We ran PBEsol+D3(BJ) on ordered CuAl<sub>0.75</sub>Ga<sub>0.25</sub>Se<sub>0.5</sub>Te<sub>1.5</sub> (P1) (remark: doubtful: it includes the strain energy of another functional's geometry) and found that its E<sub>mix</sub> (ref. Cu<sub>2</sub>Ga<sub>2</sub>SeTe<sub>3</sub> and Cu<sub>2</sub>Al<sub>2</sub>SeTe<sub>3</sub>, both Cm) is -0.951 meV atom⁻¹.